Simulation summary

| formula | system | theory | work function [eV] |
|---|---|---|---|
| HfTiS2Se2 | sheet, +1.5% uniaxial strain along a shortest lattice vector, other dimensions held | GGA-PBEsol | 5.4 |